DFT results

| crystal | symmetry | system | theory | remark | ⁶⁹Ga isotropic hyperfine coupling [MHz] | Ga-69 dipolar hyperfine constant A_dip (A∥ = A_iso + 2A_dip) [MHz] |
|---|---|---|---|---|---|---|
| wurtzite GaN | P63mc | As on N's site next to Mn on Ga's site, charge +1, spin 3/2, about Cs symmetry, nucleus: Ga with 4 N at 1.94 to 1.99 Å, 3.19 Å from the atom with the most spin, mean of 2 alike | r2SCAN on HSE06 geometries | the isotropic part lacks core polarization; in a test radical the isotropic part was over 25% off the all-electron value | 14.2 | 0.69 |
| β-Ga2O3 | C2/m | Al on Ga's site next to Ti on Ga's site, charge 0, spin 1/2, on the Ga site with 6 O at a mean 2.00 Å and the Ga site with 6 O at a mean 2.00 Å, about C1 symmetry, nucleus: Ga with 4 O at 1.83 to 1.86 Å, 3.46 Å from the atom with the most spin | DD-PBE0 on HSE06 geometries | rough, as it's sensitive to the k-mesh; the isotropic part lacks core polarization | 7.60 | 0.57 |
| gallium monoarsenide | - | H-Mg pair (H_{i}–Mg_{Ga}), charge -1, spin 1/2, about Cs symmetry, nucleus: Ga with 4 As at 2.44 to 2.46 Å, 7.95 Å from the atom with the most spin | PBEsol on HSE06 geometries | this charge is never the stable one; not fully relaxed; the isotropic part lacks core polarization | 191 | 4.51 |